Calculated properties

- glassy InGaZnO₄, Ga atom (bonded to 4 O; 3.18 Å from the defect) at an O vacancy (charge 0; the missing O was bonded to 1 Ga and 2 Zn; nearest metals Ga at 1.5 Å, Zn at 1.5 Å, Zn at 2.2 Å, Ga at 3.2 Å and Ga at 3.6 Å): r²SCAN (remark: not checked against measurements; a learned potential made the glass; with the core hole its sign may differ) initial-state Ga 1s binding-energy shift (relative to its element's mean in the defect-free film) 0.16 eV, initial-state Ga 1s binding-energy shift (relative to the same atom without the defect) -0.09 eV